DFT (r2SCAN) predicts that a Ga atom (bonded to 4 O; 2.57 Å from the defect) at interstitial H (charge -1; as a hydroxyl; nearest metals Ga at 2.6 Å, In at 2.7 Å, In at 2.7 Å, In at 2.9 Å and Zn at 3.0 Å) in amorphous InGaZnO4 of low density (5.24 g/cm³) (remark: not checked against measurements; a learned potential made the glass; metals trap two of the electrons, and in HSE06 such forms are almost never as stable as charge +1; includes a lasting rearrangement of the glass; without the cell's charged background, about 0.2 eV higher per unit of positive charge; with the core hole its sign may differ) has a ΔEB(Ga 1s, initial state) with respect to the pristine-film Ga average of 0.03 eV and a Ga 1s BE shift (initial state only, same atom, defective minus pristine) of 0.04 eV.